DFT results

germanium-doped ZrO2, antipolar orthorhombic phase (Pbca), dopant concentration 6.25% of cation sites, in-plane lattice fixed to the polar phase's (111) plane at 0% biaxial strain, most stable orientation of this phase, one Zr30Ge2O64 special quasirandom structure by PBEsol (remark: not checked against measurements) => shortest pseudocubic lattice parameter 5.018 Å, pseudocubic lattice parameter b_pc, with a_pc ≤ b_pc ≤ c_pc 5.067 Å, longest pseudocubic lattice constant 5.246 Å
monoclinic (P21/c) HfO2 in which Zr takes 50% of the metal sites by successively filling neighbouring metal planes normal to the a axis of the polar structure, Hf16Zr16O64 supercell, zero stress by r²SCAN+rVV10 => shortest pseudocubic lattice parameter 5.108 Å, pseudocubic lattice parameter b_pc, with a_pc ≤ b_pc ≤ c_pc 5.208 Å, longest pseudocubic lattice constant 5.274 Å
t-Hf0.5Zr0.5O2 (space group P42/nmc) with uncompensated vacancies on 3.12% of the O sublattice, in-plane lattice fixed to the polar phase's (111) plane at 0% biaxial strain, most stable orientation of this phase, one Hf16Zr16O62 special quasirandom structure by LDA (remark: not checked against measurements) => shortest pseudocubic lattice parameter 5.012 Å, pseudocubic lattice parameter b_pc, with a_pc ≤ b_pc ≤ c_pc 5.012 Å, longest pseudocubic lattice constant 5.113 Å
Sn-doped monoclinic HfO2 (P21/c) with 3.12% of cation sites doped and uncompensated O vacancies on 3.12% of O sites, unstressed, disorder represented by a single Hf31SnO62 quasirandom cell by r²SCAN+rVV10 (remark: not checked against measurements) => shortest pseudocubic lattice parameter 5.090 Å, pseudocubic lattice parameter b_pc, with a_pc ≤ b_pc ≤ c_pc 5.163 Å, longest pseudocubic lattice constant 5.284 Å
polar orthorhombic (Pca21) ZrO2 with Ti on 6.25% of the cation sites, in-plane lattice fixed to the polar phase's (111) plane at 0% biaxial strain, most stable orientation of this phase, one Zr30Ti2O64 special quasirandom structure by LDA (remark: not checked against measurements) => shortest pseudocubic lattice parameter 4.992 Å, pseudocubic lattice parameter b_pc, with a_pc ≤ b_pc ≤ c_pc 5.011 Å, longest pseudocubic lattice constant 5.203 Å
monoclinic (P21/c) Hf0.5Zr0.5O2, clamped to the polar phase's (101) plane at -2% biaxial strain, in its own lowest orientation, one quasi-random Hf16Zr16O64 cell by LDA (remark: not checked against measurements; the monoclinic phase is strongly distorted) => shortest pseudocubic lattice parameter 4.897 Å, pseudocubic lattice parameter b_pc, with a_pc ≤ b_pc ≤ c_pc 5.154 Å, longest pseudocubic lattice constant 5.414 Å
antipolar orthorhombic (Pbca) ZrO2 with Si on 6.25% of the cation sites, clamped to the polar phase's (001) plane at -1% biaxial strain, in its own lowest orientation, one quasi-random Zr30Si2O64 cell by r²SCAN (remark: not checked against measurements) => shortest pseudocubic lattice parameter 5.009 Å, pseudocubic lattice parameter b_pc, with a_pc ≤ b_pc ≤ c_pc 5.084 Å, longest pseudocubic lattice constant 5.275 Å
tetragonal (P42/nmc) Hf0.5Zr0.5O2 with Bi on 18.8% of the cation sites and compensating vacancies on 4.69% of the O sites, stress-free, one quasi-random Hf13Zr13Bi6O61 cell by r²SCAN (remark: not checked against measurements; the tetragonal cell is distorted, and is tetragonal only on average) => shortest pseudocubic lattice parameter 5.183 Å, pseudocubic lattice parameter b_pc, with a_pc ≤ b_pc ≤ c_pc 5.187 Å, longest pseudocubic lattice constant 5.224 Å
monoclinic (P21/c) HfO2 with Y on 6.25% of the cation sites and compensating vacancies on 1.56% of the O sites, with the dopants filling adjacent cation planes in turn, normal to the polar phase's c axis, stress-free, Hf30Y2O63 cell by LDA (remark: not checked against measurements) => shortest pseudocubic lattice parameter 5.079 Å, pseudocubic lattice parameter b_pc, with a_pc ≤ b_pc ≤ c_pc 5.150 Å, longest pseudocubic lattice constant 5.238 Å
m-phase Hf0.5Zr0.5O2 (P21/c), Sc dopant at 6.25% of cation sites, O vacancies at 1.56% (charge-compensating) and 3.12% (uncompensated) of O sites, unstressed, disorder represented by a single Hf15Zr15Sc2O61 quasirandom cell by PBEsol (remark: not checked against measurements) => shortest pseudocubic lattice parameter 5.113 Å, pseudocubic lattice parameter b_pc, with a_pc ≤ b_pc ≤ c_pc 5.185 Å, longest pseudocubic lattice constant 5.265 Å
P42/nmc-phase Hf0.5Zr0.5O2 whose cation sites are 12.5% Er and whose O sites are 3.12% vacant, the vacancies compensating the dopant, unstressed, disorder represented by a single Hf14Zr14Er4O62 quasirandom cell by LDA (remark: not checked against measurements) => shortest pseudocubic lattice parameter 5.054 Å, pseudocubic lattice parameter b_pc, with a_pc ≤ b_pc ≤ c_pc 5.068 Å, longest pseudocubic lattice constant 5.070 Å
monoclinic HfO2 (P21/c) alloyed with La and W at 12.5% and 6.25% of the metal sites, respectively, unstressed, disorder represented by a single Hf26La4W2O64 quasirandom cell by PBEsol (remark: not checked against measurements; the monoclinic phase is strongly distorted) => shortest pseudocubic lattice parameter 5.148 Å, pseudocubic lattice parameter b_pc, with a_pc ≤ b_pc ≤ c_pc 5.193 Å, longest pseudocubic lattice constant 5.447 Å